Task: estimate the transition-state theory on r2SCAN+rVV10 result for the reaction SiH2Cl2(g) → SiHCl2* + H* (dissociative adsorption; SiHCl2 goes to the Si atom and H to the Ge atom) at the two atoms of one dimer (bare Si and bare Ge) on clean Si0.5Ge0.5(001)-(2×1) strained to Si (−2.0%) (2.36 nm² supercell) (remark: this method missed its lab check on barriers; one random arrangement of the alloy).
Answer: log10 of the rate constant of crossing the barrier in s⁻¹ (from the adsorbed state, 800 °C) 10.0 and log10 of the rate constant of crossing the barrier in s⁻¹ (from the adsorbed state, 1000 °C) 10.3

Q: What does transition-state theory on RPBE//r2SCAN+rVV10 give for the etch step (*O)(*Si)(*SiH)SiF + HF(g) + H2O(g) → (*O)(*Si)SiF2 + *SiH2 + H2O(g) (HF breaking the Si-Si dimer bond, with H2O as the proton's relay; O inserted in one of its back bonds) on (2×1) Si(100) with H on every dimer atom, one each (1.18 nm² supercell) (remark: r2SCAN+rVV10 missed its lab check on barriers)?
A: The log10 of the rate constant of crossing the barrier in s⁻¹ (from the adsorbed state, 25 °C) is -9.2.

Q: What does transition-state theory on HSE06-D3(BJ)//r2SCAN+rVV10 give for the etch step (*O)3TiF + HF(g) + H2O(g) → (*O)2TiF2···*OH + H2O(g) (HF adding across the Ti-O back bond, with H2O as the proton's relay; Ti in place of the reacting Si atom) on single-silanol-terminated (101) surface of α-cristobalite SiO2 with a hydroxyl density of 4.9 nm⁻² (cell area 1.63 nm²) (remark: r2SCAN+rVV10 missed its lab check on barriers; a lower adsorbed state, with the proton already passed, may exist; the products lie above the transition state)?
A: The log10 of the rate constant of crossing the barrier in s⁻¹ (from the adsorbed state, 25 °C) is 8.3, the log10 of the rate constant of crossing the barrier in s⁻¹ (from the adsorbed state, 250 °C) is 10.1 and the log10 of the rate constant of crossing the barrier in s⁻¹ (from the adsorbed state, 600 °C) is 11.0.